Calculated properties

Within PET-MAD-S 1.6 (machine-learned potential), a neutral Mg antisite on the Sb site (Mg(Sb)) in orthorhombic Mg₆GaSb (Pmm2, no. 25) (32-atom cell, chemical potentials of the pure elements) is found to have a defect formation energy of 0.43 eV.
Within SevenNet-l3i5 (machine-learned potential), a neutral Al antisite on the Sb site (Al(Sb)) in zinc blende AlSb (32-atom simulation cell, Al-rich chemical potentials) is found to have a defect formation energy of 1.15 eV.
A neutral N vacancy defect (v(N)) (site 6 of 16) in triclinic Si₂GeN₄ (P1, no. 1) (28-atom cell, chemical potentials of the pure elements) was studied in PET-OMat-S (machine-learned potential), where its defect formation energy equals 5.02 eV.
Within PBE+D3(BJ), a neutral Ge vacancy defect (v(Ge)) (site 2 of 2) in monoclinic SiGe₂N₄ (P2₁/m, no. 11) (28-atom cell, chemical potentials of the pure elements) (remark: doubtful: it includes the strain energy of another functional's geometry) is found to have a defect formation energy of 9.29 eV.